Simulation summary

Tl3Pm2HoSe6 in C2/m
functional: r2SCAN+rVV10
remark: 4f levels left out
distance to the convex hull: 2 meV per atom
theoretical density: 7.27 g cm⁻³
energy of formation including the spin-orbit interaction: -1.561 eV atom⁻¹